cubic InP (space group F$\bar{4}$3m), S–vacancy defect pair (S$_{\mathrm{P}}$–V$_{\mathrm{In}}$), minimum-energy configuration at every charge state by DFT-HSE06 (remark: the spin is unsure) → lowest principal value of the elastic dipole (positive if it expands the crystal) (charge 0) -4.1 eV, middle principal value of the elastic dipole (positive if it expands the crystal) (charge 0) -4.0 eV, highest principal value of the elastic dipole (positive if it expands the crystal) (charge 0) 0.6 eV
bare Pt(111) surface, Zn atom (bonded to 3 Pt of the surface) of the adsorbed product of the step ZnEt* → Zn* + Et* (earlier: ZnEt2 dissociates at its bond to Et), adsorbed at a surface density of 0.94 × 10¹⁴ per cm² by RPBE ΔSCF on r2SCAN+rVV10 geometries (remark: its lab check passed, but had no case like this; the program warned about the relaxation's electronic state; its calibration, in a metal, may not carry over; the product may have lower forms) → core-level Zn 2p3/2 binding energy (from the Fermi level, calibrated to one measured line) 1020.92 eV
amorphous In-Zn-O with In:Zn = 1:2, In atom (bonded to 4 O and 1 H; to 5 O without the defect; 1.95 Å from the defect) at an O vacancy holding two H (charge +2; as one H on metal and a hydroxyl; the missing O was bonded to 2 In and 2 Zn; nearest metals Zn at 1.9 Å, In at 2.4 Å, Zn at 2.7 Å, In at 2.7 Å and Zn at 3.1 Å) by LAK on r2SCAN geometries (remark: such values missed their lab check, which had only other elements; a learned potential made the glass) → quadrupole coupling C_Q of ¹¹⁵In 263 MHz
pristine IrO$_{2}$(110), recoil ejection of O from the surface, PKA: outermost O with 2 O–Ir bonds to the surface, direction: outward normal, cell: 1.20 nm², temperature: 0 K by r2SCAN molecular dynamics (remark: not checked against measurements; r2SCAN probably overstates the slab's magnetism; from the kinematics of one elastic head-on hit from behind, so not a sputtering threshold) → minimum He ion energy to give the threshold recoil 9.00 eV, minimum Ne ion energy to give the threshold recoil 5.84 eV, minimum Ar ion energy to give the threshold recoil 7.05 eV, minimum Kr ion energy to give the threshold recoil 10.7 eV, minimum Xe ion energy to give the threshold recoil 14.9 eV, minimum electron energy to give the threshold recoil 40.4 keV